DFT results

PBE0 run on Cd2ZnTe3 in I-4m2, #119, copper substitutional on zinc, on 1 of 5 sublattice sites (remark: doubtful) finished: total spin moment per cell = 1 μB